Computed values

We ran DFT-r2SCAN on Sr$_2$Pt$_3$AuGa$_4$ in P$\bar{4}$m2 and found that its elastic constant (C11) is 137 GPa, its elastic constant (C12) is 64.1 GPa, its elastic constant (C13) is 93.2 GPa, its elastic constant (C33) is 129 GPa, its elastic constant (C44) is 29.9 GPa and its elastic constant (C66) is 9.3 GPa.